{"formula": "Zr6C5", "sg": "C2/m", "xc": "r2SCAN", "shear elastic modulus [GPa]": 147, "Young's modulus of elasticity [GPa]": 352}